Calculated properties

SnInLa14 (P4/mmm, No. 123) was studied in r²SCAN, where its net spin moment equals 0.00 μ_B/atom.
LaCa4 (R-3m, No. 166) was studied in r²SCAN, where its net spin moment equals 0.00 μ_B/atom.